Calculated properties

Cd3Zn3STe5 (space group P1, no. 1), neutral Zn-on-Cd antisite (site 1 of 3), 24-atom supercell, referenced to the pure elements by rev-vdW-DF2 (remark: doubtful: it includes the strain energy of another functional's geometry) -> formation energy -0.13 eV
PtAgF6 (space group R-3, no. 148), neutral Pt-on-Ag antisite, 32-atom supercell, referenced to the pure elements by SCAN+rVV10 (remark: doubtful: it includes the strain energy of another functional's geometry) -> formation energy 1.12 eV
InAlSe2 (space group R3m, no. 160), neutral Se vacancy (site 2 of 2), 28-atom supercell, referenced to the pure elements by WC (remark: doubtful: it includes the strain energy of another functional's geometry) -> formation energy 2.52 eV
Sc3ZnAl3Ge2 (space group P31m, no. 157), neutral Ge vacancy, 27-atom supercell, referenced to the pure elements by r2SCAN+SOC (remark: doubtful: it includes the strain energy of another functional's geometry) -> formation energy 2.43 eV